| compound | symmetry | functional | density of states within about 0.4 eV of the Fermi level [states/eV per atom] | spin polarisation near the Fermi level [%] | largest spin moment on one atom [μB] |
|---|---|---|---|---|---|
| Mn₂ReAl₅ | Amm2, #38 | AM05 | 0.584 | -8.50 | 2.401 |